Cd2 Cu1 Ga1 S4(010) (Cm), 7.8 Å thick film by DFT (PBEsol) => ionization energy 5.21 eV
In4GaTe4Se (Imm2) by r2SCAN meta-GGA => formation energy -0.37 eV per atom